At the r²SCAN level, BaMg2P2O8 (#147) shows a calculated smallest direct band-gap energy Eg,dir of 5.49 eV. According to r2SCANh, ZnCaOS (#160) has a calculated smallest direct band-gap energy Eg,dir of 3.91 eV, a D_calc of 3.67 g/cm3 and an E_hull (compound itself excluded from the hull) of 20 meV atom⁻¹. In the lab, ZnCaOS (hexagonal, P63mc) shows a band gap of 3.7 eV and a density of 3.66 g/cm³ (calculated from lattice parameters). According to HSE, TlPdZrLi (#216) has a calculated smallest direct band-gap energy Eg,dir of 1.49 eV. According to HSE, CuAgI2 (#111) has a calculated smallest direct band-gap energy Eg,dir of 2.59 eV. At the r2SCANh level, Mg2Lu5Li5O12 (#51) shows a calculated smallest direct band-gap energy Eg,dir of 5.53 eV, a D_calc of 6.99 g/cm3 and an E_hull (compound itself excluded from the hull) of 24 meV atom⁻¹. At the HSE level, half-Heusler SnInLi (#216) shows a calculated smallest direct band-gap energy Eg,dir of 0.12 eV. At the HSE level, CaLi2F4 (#129) shows a calculated smallest direct band-gap energy Eg,dir of 9.78 eV. At the HSE level, ThCa2I6 (#156) shows a calculated smallest direct band-gap energy Eg,dir of 1.00 eV. At the GGA-PBE level, K2AgVS4 (Fddd) shows a calculated smallest direct band-gap energy Eg,dir of 1.41 eV. At the r²SCAN level, FeSr2AsO6 (#225) shows a calculated smallest direct band-gap energy Eg,dir of 1.53 eV. At the HSE level, Lu5La3O12 (#6) shows a calculated smallest direct band-gap energy Eg,dir of 6.21 eV. At the HSE level, WK2O4 (#227) shows a calculated smallest direct band-gap energy Eg,dir of 6.66 eV. According to GGA-PBE, Pb3I5Br (#2) has a calculated smallest direct band-gap energy Eg,dir of 2.64 eV. According to HSE, BiCaLi (#189) has a calculated smallest direct band-gap energy Eg,dir of 1.18 eV, a D_calc of 5.35 g/cm3 and an E_hull (compound itself excluded from the hull) of 7 meV atom⁻¹. At the HSE level, CsLu3O4Br2 (P4/mmm) shows a calculated smallest direct band-gap energy Eg,dir of 3.33 eV. At the r2SCAN+U level, MnRb2Br5 (#123) shows a calculated smallest direct band-gap energy Eg,dir of 0.63 eV.